Q: What does GGA-PBEsol give for AgCdI3 (space group C2/m)?
A: The mean distance from I to its 3 nearest neighbours is 2.895 Å.

Task: estimate the rMS-RPBEl result for trigonal LaAl2B2 (space group P-3m1).
Answer: formation energy -0.15 eV per atom

Q: What does r²SCAN give for tetragonal In2Al2AsSb3 (space group P-4m2)?
A: The formation energy is -0.28 eV per atom.

Task: estimate the r²SCAN result for rhombohedral Cd8S6SeTe (space group R3m).
Answer: formation energy -0.76 eV per atom

Task: estimate the r²SCAN result for orthorhombic GaAlAsSb (space group Pmm2) (-0.8% biaxial strain in the (001) plane).
Answer: energy relative to the unstrained cell 1.021 meV/atom and mean in-plane stress, positive in tension -0.835 GPa

Q: What does r2SCAN+D3(BJ) give for rhombohedral MgAl2S4 (space group R-3m) (remark: without LO-TO splitting)?
A: The highest zone-center phonon frequency is 602 cm⁻¹.

Q: What does GGA-PBEsol give for CdZn2Se2S (space group Cc)?
A: The hole mass (harmonic mean over directions) is 0.257 m_e, the shear modulus (Hill average) is 24.66 GPa, the Young's modulus (Hill average) is 65.57 GPa, the highest zone-centre vibration of the computed cell is 307.4 cm⁻¹, the energy of mixing from CdZn2Se3 and CdZn2S3 in the Cc structure is 1.374 meV/atom and the Poisson's ratio (Hill average) is 0.329.

Task: estimate the SevenNet-0 (machine-learned potential) result for orthorhombic LaTaN2O (space group Ima2) (remark: doubtful).
Answer: volume 13.4 Å³ per atom